Crystal, Symmetry, Case, Functional, Remark, Result, lab value
monoclinic AgTlTe2, "C2/m, #12", -, r2SCAN+SOC, -, calculated E_g 0.00 eV, AgTlTe2 (phase not stated): band gap 0.6 eV
orthorhombic TaTiW6, "Cmmm, #65", -, DFT-r2SCAN, -, DOS within ~0.2 eV of E_F 0.580 states/eV per atom, -
trigonal P2O2S, "P-3m1, #164", -, DFT-PBEsol, -, calculated E_g 0.00 eV, -
monoclinic MoW3O12, "Pm, #6", -0.8% equibiaxial strain in (001), DFT-PBEsol, -, mean atomic volume 13.8 Å³ per atom, -
MgCdZn5Te7, R3m, -, DFT-HSE06, without LO-TO splitting, ω_max(Γ) 286 cm^-1, -
orthorhombic BaMg2O3, "Immm, #71", +1.6% equibiaxial strain in (100), DFT-r2SCAN, -, lowest q = 0 optical phonon frequency ν_opt (minus sign if imaginary) 108.7 cm^-1; isotropic average of the lattice thermal conductivity tensor at 300 K 9.124 W/m-K; isotropic average of the lattice thermal conductivity tensor at 300 K in the absence of isotopic disorder 9.300 W/m-K, -
tetragonal In2ZrTi, "P4mm, #99", -, DFT-HSE06, -, calculated E_g 0.00 eV, -
tetragonal AgCu2I4, "P-42m, #111", -2.4% equibiaxial strain in (001), DFT-PBEsol, "doubtful: the average over energy may be far from the value at the Fermi level itself, and can even change the other way", DOS within ~0.2 eV of E_F 0.692 states/eV per atom, -